First-principles data

Task: estimate the HSE result for Hf6N6TeS2 [P-31m].
Answer: bulk elastic modulus 167 GPa

Q: What does HSE give for monoclinic La4PSTe2 [P2/m]?
A: The bulk elastic modulus is 68 GPa.

Q: What does GGA-PBEsol give for hexagonal BiCu6Sn [P-6m2]?
A: The bulk elastic modulus is 109 GPa.

Q: What does GGA-PBEsol give for CsRbMgFeH6 [P3m1]?
A: The bulk elastic modulus is 22 GPa.

Q: What does r²SCAN give for rhombohedral F6SrTi [R-3m] (using the SrCrF6 cell parameters)?
A: The bulk elastic modulus is 83 GPa.

Task: estimate the PET-MAD-S 1.6+D3(BJ) (machine-learned potential) result for triclinic CI5NS2 [P-1] (remark: doubtful: it relaxed to a cell whose proportions differ from the given one's by over 8%).
Answer: bulk elastic modulus 8 GPa

Task: estimate the vdW-DF2 result for cubic AlCl6Cs2Tl [Fm-3m].
Answer: bulk elastic modulus 28 GPa

Q: What does GGA-PBEsol give for Sr2PtCd3Ga4 [P-4m2] (on the lattice of Sr2PtZn3Ga4)?
A: The bulk elastic modulus is 107 GPa.

Q: What does MACE-MPA-0 (machine-learned potential) give for HgRu2P [Cmcm] (remark: doubtful: it relaxed to a cell whose proportions differ from the given one's by over 8%)?
A: The bulk elastic modulus is 139 GPa.

Q: What does MACE-MPA-0 (machine-learned potential) give for HfCrPd6 [P4/mmm]?
A: The bulk elastic modulus is 161 GPa.

Task: estimate the r²SCAN result for ScSi2 [Cmcm].
Answer: bulk elastic modulus 93 GPa

Task: estimate the MACE-MPA-0 (machine-learned potential) result for orthorhombic Ag2SiTe3 [Imm2].
Answer: bulk elastic modulus 34 GPa